At the rev-vdW-DF2//r²SCAN+rVV10 level, the reaction O-H* + O-Nb(OEt)4* → (O)2Nb(OEt)3* + EtOH (later ligand exchange; following O-H* + Nb(OEt)5 → O-Nb(OEt)4* + EtOH; the grafted Nb is bonded to one O and one OH of the surface) on non-crystalline SiO2 bearing 4.1 surface OH groups per nm² (simulation box cross-sectional area: 1.45 nm2) (remark: not checked against measurements; one patch of a glass that a learned potential made) shows a ΔE_rxn (to separated products) of 0.78 eV, a reaction energy, separated-product limit, at the best site found of 0.59 eV, a surface reaction energy before desorption of the gaseous product of -0.54 eV and a desorption energy of the gas-phase product of 1.32 eV.